{"formula": "ZrTi5C6(010)", "sg": "C2/m", "case": "4.6 Å film", "xc": "DFT-LDA", "work function [eV]": 4.28}
{"formula": "MgMnZn6(010)", "sg": "Amm2", "case": "12.4 Å film", "xc": "r²SCAN", "remark": "doubtful", "work function [eV]": 3.91}